Computed values

| compound | symmetry | functional | result |
|---|---|---|---|
| CoZr₄Si | #97 | r2SCAN meta-GGA | electrons per atom (filled shells, Zr 4d) 3.1; band centre from the Fermi level (filled shells, Zr 4d) -1.53 eV; electrons per atom (filled shells, Co 3d) 7.8; band centre from the Fermi level (filled shells, Co 3d) -2.17 eV; electrons per atom (filled shells, Si 3p) 3.1; band centre from the Fermi level (filled shells, Si 3p) -2.84 eV |
| UGaLiBr₆ | #163 | r2SCAN+U | electrons per atom (filled shells, Br 4p) 5.3; band centre from the valence band top (filled shells, Br 4p) -2.15 eV |